First-principles data

free-standing (101) slab of tetragonal (P42/nmc) HfO2 with 5 cation layers, indexed on a 3.6 × 3.6 × 5.2 Å cell, with 1 × (O replaced by 2 Cl) on each face per 45 Å² cell by r²SCAN+rVV10 (remark: not checked against measurements) → mean bond length in cation layer 1 (counted from the surface, mean of both faces) 2.162 Å, mean bond length in cation layer 2 (counted from the surface, mean of both faces) 2.141 Å, mean bond length in cation layer 3 (counted from the surface, mean of both faces) 2.145 Å
free-standing (100) slab of monoclinic (P21/c) ZrO2 with 3 cation layers, bare by r²SCAN+rVV10 (remark: not checked against measurements) → mean bond length in cation layer 1 (counted from the face with the higher vacuum level) 2.090 Å, mean bond length in cation layer 2 (counted from the face with the higher vacuum level) 2.142 Å, mean bond length in cation layer 3 (counted from the face with the higher vacuum level) 2.030 Å
free-standing (100) slab of polar orthorhombic (Pca21) Hf0.5Zr0.5O2 with 6 cation layers, polar axis c, Hf and Zr in alternate planes, bare by r²SCAN+rVV10 (remark: not checked against measurements) → mean bond length in cation layer 1 (counted from the polarization's positive face) 2.052 Å, mean bond length in cation layer 2 (counted from the polarization's positive face) 2.113 Å, mean bond length in cation layer 3 (counted from the polarization's positive face) 2.127 Å, mean bond length in cation layer 4 (counted from the polarization's positive face) 2.128 Å, mean bond length in cation layer 5 (counted from the polarization's positive face) 2.115 Å, mean bond length in cation layer 6 (counted from the polarization's positive face) 2.050 Å